First-principles data

[rev-vdW-DF2 on r2SCAN+rVV10 geometries] one Fe atom on suspended single-layer 1T-TiS2 with a closest-spaced pair of V_S, one per face (remark: not checked against measurements; the empty opening is metastable): energy barrier for passing through the monolayer from its lowest-energy site = 1.66 eV
[r2SCAN ΔSCF] amorphous In-Ga-Zn oxide (In:Ga:Zn = 3:1:2), O atom (neighbours Zn at 1.89 Å (which has 4 O), In at 2.05 Å (4 O), In at 2.08 Å (5 O); 3.48 Å from the defect) at interstitial H (charge -1; as H on metal; nearest metals Zn at 1.7 Å, In at 2.0 Å, Ga at 2.9 Å, Zn at 2.9 Å and Zn at 3.2 Å) (remark: not checked against measurements; a learned potential made the glass; usually not the lowest form at this charge; without the cell's charged background, about 0.2 eV higher per unit of positive charge): O 1s binding energy relative to the average for oxygen in the defect-free film = -0.14 eV
[r2SCAN-D4/SMD//B3LYP-D4] the aqueous oxidation of the Si-Si bond of SiH2(OH)-SiH2OH (a cluster model of silicon) by HO2⁻, 3 further explicit waters, etchant at 1 mol/L, multistep oxidation (remark: this method missed its lab check): Δ‡G at 25 °C (greatest increase from the reactants or any preceding local minimum) = 30.7 kJ mol⁻¹, lg(k/s⁻¹) per bond from Eyring theory at 25 °C and c(etchant) = 1 mol/L = 7.4
[RPBE//rev-vdW-DF2] F–Si bond cleavage in adsorbed SiF on Rh(111), leaving F* and Si*: intrinsic activation energy of the surface step, from the adsorbed reactant = 2.08 eV
[scalar-relativistic ωB97M-V] isolated Kr⁰–Pt⁰ atom pair, pair energy minus the sum of the isolated-atom energies, lowest state found (remark: not checked against measurements; lacks spin-orbit coupling, which matters here): pair potential V(r) at r = 1.1 Å = 144.2 eV, pair potential V(r) at r = 1.2 Å = 91.28 eV, pair potential V(r) at r = 1.3 Å = 58.14 eV, pair potential V(r) at r = 1.4 Å = 36.99 eV, pair potential V(r) at r = 1.5 Å = 23.32 eV, pair potential V(r) at r = 1.6 Å = 14.45 eV
[BEEF-vdW on rev-vdW-DF2 geometries] clean (0001) facet of α-phase Al2O3, ordered monolayer of the sulfonic acid C4H10O3S (R-SO3H → RSO3* + H*, R = butyl, H* on a surface anion) (remark: this kind of calculation missed its lab check): optimal packing density among 2.56, 3.41 and 5.11 (lowest energy per molecule) = 3.41 molecules/nm²
[r2SCAN+rVV10] Hf0.5Zr0.5O2 in the orthorhombic Pbcn structure with 6.25% Te substitution on the cation sublattice, zero stress, one Hf15Zr15Te2O64 special quasirandom structure (SQS): effective coordination of Te atoms = 5.6, average length of bonds to Te = 2.129 Å, effective coordination of Hf atoms = 5.9, average length of bonds to Hf = 2.084 Å, effective coordination of Zr atoms = 5.8, average length of bonds to Zr = 2.096 Å
[RPBE + defect scattering theory] cubic Mo3Si (space group Pm-3n), off-center O on Mo's site (remark: not checked against measurements): residual resistivity increase per at.% of defects, dilute limit = 24.2 μΩ cm per at.%
[RPBE//rev-vdW-DF2] splitting of surface-bound MoO2Cl2 into adsorbed MoO2Cl and one chlorine adatom on the silicon-terminated (112) face of tetragonal MoSi2 precovered with 7.3 oxygen atoms per square nanometer, 1.24 nm² of surface per periodic cell (remark: the surface itself rearranges; an adsorbed state may be short-lived; it may split as it lands; the layer has a lower arrangement that the search missed; may include a further rebuilding of the surface): intrinsic activation energy of the surface step, from the adsorbed reactant = 0.15 eV
[transition-state theory on optB88-vdW//r2SCAN+rVV10] β-Si3N4(0001) with 6.0 OH and 6.0 NH per nm², carrying the product of O-H* + MoO2(acac)2 → O-MoO2(acac)* + Hacac, reaction MoO2(acac)* + H2 → MoHO(OH)(acac)*, 1.50 nm² cell, gas at 10 Pa (remark: not checked against measurements; the product can fall back, so it assumes a further step that takes 1 s; the slab has a lower form; with estimated vibrations): log10 of the net turnover frequency in s⁻¹ at 150 °C, neglecting competing reactions = -17.5, log10 of the net turnover frequency in s⁻¹ at 250 °C, neglecting competing reactions = -16.4, log10 of the net turnover frequency in s⁻¹ at 350 °C, neglecting competing reactions = -15.6, log10 of the net turnover frequency in s⁻¹ at 450 °C, neglecting competing reactions = -15.1
[ωB97M-V//ωB97X-D3(BJ)] gaseous PtCl3⁺, cation of: platinum trichloride: multiplicity of the electronic ground state = 1
[harmonic transition-state theory on RPBE//rev-vdW-DF2] SiH3SiH2(ads) → SiH3(ads) + SiH2(ads) on Ru(10-15) (remark: a lower path, on which other bonds change too, may exist): log10 of the reverse rate constant in s⁻¹ at 300 °C, per site at unit coverages = 4.3
[r2SCAN+rVV10] methylated a-SiO2 representing SiOCH, with surface densities of 2.8 nm⁻² for Si-CH3 and 1.4 nm⁻² for OH, reaction O-H* + MoO2Cl2 → O-MoO2Cl* + HCl at a full inhibitor layer of acetylacetone (enol) (bound by Hacac + OH* → C5H7O2* + H2O; 0.7 per nm²), cell footprint 1.45 nm² (remark: not checked against measurements; one patch of a glass that a learned potential made; the slab may have a lower form): ΔE_TS (vs. separated reactants) = 1.31 eV, activation barrier from the adsorbed state = 1.79 eV, reaction energy with the products still adsorbed, referenced to the separated reactants = 0.34 eV, ΔE_rxn (separated reactants → separated products) = 0.73 eV
[r2SCAN meta-GGA] amorphous InGaZnO4 of low density (5.24 g/cm³), Ga atom (neighbours O at 1.80, 1.81, 1.87 and 1.94 Å; nearest metal Zn at 2.84 Å), defect-free, quenched sample 1 (remark: not checked against measurements; a learned potential made the glass): initial-state Ga 1s core-level shift (CLS) from the mean Ga binding energy in the defect-free film = 0.19 eV
[B2GP-PLYP-D3(BJ)//ωB97X-D3(BJ)] the gas-phase ion-pair formation e⁻ + Hf(OtBu)4 → Hf(OtBu)3⁺ + OtBu⁻ + e⁻ (remark: not checked against measurements): thermochemical threshold at 0 K = 9.09 eV
[scalar-relativistic r2SCAN] Ir–Ir pair (neutral atoms, isolated), lowest-energy electronic solution found, interaction potential in units of the bare nucleus–nucleus Coulomb energy (remark: not checked against measurements): interatomic screening function at 0.45 Å separation = 0.0410, interatomic screening function at 0.5 Å separation = 0.0318, interatomic screening function at 0.6 Å separation = 0.0194, interatomic screening function at 0.7 Å separation = 0.0125, interatomic screening function at 0.8 Å separation = 0.00818, interatomic screening function at 0.9 Å separation = 0.00541
[r2SCAN-D4/SMD//B3LYP-D4] the aqueous cleavage of the Y-O bond of Y(OH)2(H2O)-OY(OH)2(H2O) (a cluster model of Y2O3) by OH⁻, 3 further explicit waters, etchant at 1 mol/L, hydrolysis (remark: this method missed its lab check; the change with temperature is unreliable; the metal has fewer neighbors than in many solids, so may react far more easily than its film; the metal may hold too few waters; ωB97M-V's barriers on metals are below measured ones; forms with a further bridge, which can be much lower, were left out): lg(k/s⁻¹) per bond from Eyring theory at 80 °C and c(etchant) = 1 mol/L = 8.3
[ωB97M-V/SMD//B3LYP-D4] the aqueous cleavage of the Si-H bond of Si(GeH3)(OH)2-H (a cluster model of SiGe) by HF2⁻, 3 further explicit waters, etchant at 1 mol/L, associative path (remark: this method missed its lab check): Δ‡G at 25 °C (greatest increase from the reactants or any preceding local minimum) = 54.2 kJ mol⁻¹, lg(k/s⁻¹) per bond from Eyring theory at 25 °C and c(etchant) = 1 mol/L = 3.3, Eyring log(k_2/M⁻¹ s⁻¹) per bond at 25 °C and infinite dilution = 3.3
[PBE0-D3(BJ)//ωB97X-D3(BJ)] reactant complex of the gas-phase reaction Mo(cyclo[CH2CHCHCHCHCHCH])(CO)2 + SiH(OSiH3)3 → MoH(cyclo[CH2CHCHCHCHCHCH])(Si(OSiH3)3)(CO)2, singlet; second reactant: a molecular model of a hydride; surface modeled: silica (remark: not checked against measurements): relative enthalpy at 298 K (vs. separated reactants) = -81.6 kJ mol⁻¹
[transition-state theory on r2SCAN+rVV10] Cl-passivated Si(110), reaction SiH2(g) + Cl* → SiH2Cl* (insertion in a surface bond) at a surface Si atom, cell cross-section 1.25 nm² parallel to the surface (remark: not checked against measurements; a structure isn't fully relaxed; includes the strain of a crowded layer): log10 r (r in s⁻¹ per free site), from the gas phase at 1 Torr and 400 °C = 1.4, log10 r (r in s⁻¹ per free site), from the gas phase at 1 Torr and 600 °C = 1.6, log10 r (r in s⁻¹ per free site), from the gas phase at 1 Torr and 800 °C = 1.7, log10 r (r in s⁻¹ per free site), from the gas phase at 1 Torr and 1000 °C = 1.8
[GGA-PBEsol] monoclinic HfO2 (space group P2_1/c), Na substituting for Hf, net charge -3 e: on-site force constant of Na along the softest direction = 5.2 eV/Å², on-site force constant of Na along the intermediate principal axis = 6.8 eV/Å², on-site IFC of Na (stiffest axis) = 7.5 eV/Å²
[r2SCAN+rVV10] clean Si-Co-Si trilayer-terminated CoSi2(111), surface Co atom (bonded to 7 Si, and to Al of the adsorbate; 0.6 Å below the adsorbate-free surface's top heavy atom; one of 3 alike) beside reacted AlEt3 (split into C2H5Al (on Co and Si) and 2 × C2H5 (on Si)), adsorbed at a surface density of 0.91 × 10¹⁴ per cm² (remark: other products may be lower): d_min(Co–Si) = 2.26 Å, d_max(Co–Si) = 2.36 Å, length of the Co-Al bond to the adsorbed species = 2.72 Å
[ωB97M-V without VV10//ωB97X-D3(BJ)] gaseous SiEt(NMe2), name: (dimethylamido)(ethyl)silicon (remark: not checked against measurements): mean electronic polarisability at zero frequency = 14.2 Å^3
[B2GP-PLYP-D3(BJ)//ωB97X-D3(BJ)] electron-induced loss of a singly charged oxygen cation from gas-phase VO2F leaving neutral VOF and 2 free electrons (remark: not checked against measurements): thermochemical threshold at 0 K = 19.84 eV